Simulation summary

- HfC in Fm-3m, dissolved Cd, rich limits set by the pure elements or spontaneous vacancies, ignoring other compounds: optB86b-vdW on r²SCAN geometries (remark: the same calculation in r2SCAN missed its lab check) equilibrium activation energy of diffusion by C vacancies, from its most stable site (Hf-rich) 3.64 eV, equilibrium activation energy of diffusion by C vacancies, from its most stable site (C-rich) 5.81 eV
- TiC in No. 225, In in solid solution, chemical-potential range limited by precipitation of the pure elements or by vacancies forming spontaneously, without other compounds as competing phases: r2SCAN (remark: this method missed its lab check) equilibrium activation energy of diffusion by C vacancies, from its most stable site (Ti-rich) 3.01 eV, equilibrium activation energy of diffusion by C vacancies, from its most stable site (C-rich) 5.31 eV